formula; case; functional; remark; result
amorphous oxide of In and Ga in the atomic ratio 1:1; "O atom (bonded to 2 In and 1 Ga; 2.60 Å from the defect) at interstitial H (charge -1; as a hydroxyl; nearest metals Ga at 2.3 Å, Ga at 2.6 Å, In at 2.6 Å, Ga at 2.7 Å and In at 2.7 Å)"; LAK on r2SCAN geometries; "such values missed their lab check; a learned potential made the glass; metals trap two of the electrons, and in HSE06 such forms are almost never as stable as charge +1; includes a lasting rearrangement of the glass"; quadrupole coupling C_Q of ¹⁷O 3.43 MHz
Si3Ge (P-4m2) doped with thallium to 7.5×10²⁰ cm⁻³ (2.08% of the silicon sites); ordered alloy, neutral dopant supercell, mm2 site bonded to 2 Si and 2 Ge, cell not relaxed after doping (undoped r2SCAN lattice), no spin-orbit; HSE06 on r2SCAN geometries; "not checked against measurements; another form is close in energy, and other methods may prefer it"; Fermi level below the valence band edge (undoped host with as many holes in jellium) 0.295 eV